{"formula": "orthorhombic BiNbO₄", "sg": "Cmc2₁, #36", "xc": "WC", "hole effective mass mh* harmonically averaged over directions [m₀]": 1.397}
{"formula": "FeB-type TiB", "xc": "DFT-r2SCAN", "average DOS within approximately ±0.4 eV of the Fermi level [states/eV per atom]": 0.493}